Simulation summary

rhombohedral tantalum aluminum carbide (TaAlC2) (R-3m) was studied in DFT (PBEsol), where its compression modulus equals 262 GPa.
Within HSE06+D3, orthorhombic Sn2SbS2I3 (Cmc21) is found to have an atomic volume of 29.8 Å3/atom.
Within r2SCAN meta-GGA, orthorhombic calcium gallium nitride (CaGa2N2) (Pnnm) is found to have an atomic volume of 13.5 Å3/atom.
tetragonal Ta2W3GeSi9 (I4mm) was studied in Meep, on r2SCAN+rVV10, where its WGP extinction ratio at 365 nm equals 63.4 dB and its WGP transmittance at 365 nm equals 58 %.
Within r2SCAN+rVV10, orthorhombic Al5AsP4 (Cmc21) is found to have a mass per unit volume of 2.65 g/cm^3, an energy relative to competing phases of 7 meV atom⁻¹ and an energy of cohesion of 4.29 eV/atom.
triclinic Hg5S4O14 (P-1) was studied in rev-vdW-DF2, where its atomic volume equals 17.0 Å3/atom.
Within r2SCAN+rVV10, tetragonal tin sulfide (SnS) (P41212) is found to have a formation energy from the elements of -0.51 eV/atom. Experimentally, SnS (Pnma) has a formation enthalpy of -100 kJ/mol (298 K).
Within r2SCAN meta-GGA, Pb2Cu3InO7 (Pmmm) is found to have a mass per unit volume of 8.52 g/cm^3, an energy relative to competing phases of 149 meV atom⁻¹, an energy of cohesion of 4.02 eV/atom and an electronic DOS g(EF) of 0.20 per eV per atom.
Within r2SCAN0, triclinic HgSi2O5 (P-1) is found to have an atomic volume of 15.1 Å3/atom.
rhombohedral lithium magnesium fluoride (Li2MgF4) (R-3m) was studied in rev-vdW-DF2, where its mass per unit volume equals 2.63 g/cm^3 and its energy relative to competing phases equals 75 meV atom⁻¹.
Within Boltzmann transport with scattering in proportion to the density of states (r2SCAN's bands fitted to HSE06's, with spin-orbit coupling), trigonal cesium copper oxide (CsCu3O2) (P-3m1) (temperature: 600, bands: hse06, doping: 21) is found to have a thermopower at 600 K for electron doping of 10²¹ cm⁻³ in the DOS scattering model of -62 μV/K and a S (p-type, 10²¹ cm⁻³, 600 K, 1/τ ∝ DOS) of 96 μV/K.
Within HSE06 hybrid DFT, cubic radium titanium tin oxide (Ra2TiSnO6) (Fm-3m) is found to have a theoretical bandgap of 4.27 eV.